DFT-r2SCAN predicts that Bi₂CeLi₃ (#164) (remark: without LO-TO splitting) has a maximum zone-center phonon frequency (no LO-TO splitting) of 352 cm⁻¹.

r2SCAN+U predicts that Mn₄SrO₈ (#12) (remark: without LO-TO splitting) has a maximum zone-center phonon frequency (no LO-TO splitting) of 626 cm⁻¹.